First-principles data

When the (131) surface plane of Ti3ON (C2/m, No. 12) is calculated with r2SCAN, the γ_surf is 1.6 J m-2.
We ran r2SCAN on the (101) surface plane of L10 manganese aluminum and found that its γ_surf is 1.6 J m-2.
When the (001) surface of NpAsTe (P21/m) is calculated with r2SCAN+rVV10, the γ_surf is 0.4 J m-2.
When the (211) surface plane of yttrium tetraboride (P4/mbm, No. 127) is calculated with r2SCAN+rVV10, the γ_surf is 2.4 J m-2.
We ran r2SCAN on the (301) surface plane of Nb4WSi3 (I4/mcm, No. 140) and found that its γ_surf is 2.6 J m-2.
We ran r2SCAN on the (211) surface plane of Au3Sn (I4/mmm, No. 139) and found that its γ_surf is 0.5 J m-2.
When the (310) surface of ZnAl2S4 (Fd-3m) is calculated with r2SCAN, the γ_surf is 0.7 J m-2.
When the (001) surface of K3Nb(O2)4 (I-42m) is calculated with r2SCAN, the γ_surf is 0.4 J m-2.
We ran PBEsol on the (011) surface plane of TiTa4W3 (Pmmm, No. 47) and found that its γ_surf is 3.1 J m-2.
We ran r2SCAN on the (0001) surface plane of chi-WCo3 and found that its γ_surf is 2.8 J m-2.
When the (012) surface of W2Si (Fddd) is calculated with PBEsol, the γ_surf is 2.9 J m-2.
When the (114) surface plane of lithium samarium tungstate (I-4, No. 82) is calculated with r2SCAN (remark: perhaps lowered by a distortion), the γ_surf is 0.7 J m-2.
We ran r2SCAN+rVV10 on the (30-2) surface plane of AlSbI6 (P2_1/m, No. 11) and found that its γ_surf is 0.1 J m-2.
We ran r2SCAN on the (120) surface of Sc2Ti3Si4 (Pnma) and found that its γ_surf is 1.9 J m-2.
When the (211) surface of YbAgS2 (I41/amd) is calculated with r2SCAN+rVV10, the γ_surf is 0.9 J m-2.
When the (001) surface of SnTe5 (P2/m) is calculated with r2SCAN, the γ_surf is 0.1 J m-2.
We ran r2SCAN on the (001) surface of BaCuSi2O6 (I4/mmm) (remark: may be polar) and found that its γ_surf is 1.4 J m-2.
When the (21-30) surface plane of K6CdO4 (P6_3mc, No. 186) is calculated with r2SCAN+rVV10, the γ_surf is 0.5 J m-2.
When the (111) surface plane of VZn2Al (P4/mmm, No. 123) is calculated with r2SCAN, the γ_surf is 1.5 J m-2.
When the (111) surface plane of ZrNbO4F (Cc, No. 9) is calculated with r2SCAN, the γ_surf is 0.8 J m-2.
When the (310) surface plane of beta-silver(I) molybdate is calculated with r2SCAN, the γ_surf is 0.5 J m-2.
When the (221) surface plane of Hf4NiGa (P4/mcc, No. 124) (treated as non-magnetic) is calculated with PBEsol, the γ_surf is 2.2 J m-2.
We ran r2SCAN on the (130) surface of Mg5Se4S (Cmc21) and found that its γ_surf is 0.5 J m-2.
When the (001) surface of Ruddlesden-Popper Sr2TiO4 (I4/mmm) is calculated with r2SCAN+rVV10, the γ_surf is 0.9 J m-2.
When the (10-10) surface plane of niobium indium carbide MAX phase is calculated with r2SCAN, the γ_surf is 1.8 J m-2.
When the (12-1) surface of Mg7Zn16GeS24 (Pm) is calculated with r2SCAN, the γ_surf is 0.5 J m-2.
We ran r2SCAN+rVV10 on the (10-10) surface plane of rhombohedral potassium niobium oxide (R3m, No. 160) and found that its γ_surf is 1.1 J m-2.
When the (105) surface plane of Sc5As4Se (Immm, No. 71) is calculated with r2SCAN, the γ_surf is 0.7 J m-2.
When the (11-1) surface plane of In31RhTe16S32 (Cm, No. 8) is calculated with r2SCAN, the γ_surf is 0.3 J m-2.
We ran PBEsol on the (310) surface plane of La4Si3 (I-43d, No. 220) and found that its γ_surf is 1.1 J m-2.
We ran r2SCAN+rVV10 on the (102) surface plane of kesterite-type copper magnesium tin selenide (remark: may be polar) and found that its γ_surf is 0.6 J m-2.
When the (001) surface plane of TaW3B4 (Pmm2, No. 25) is calculated with r2SCAN, the γ_surf is 2.8 J m-2.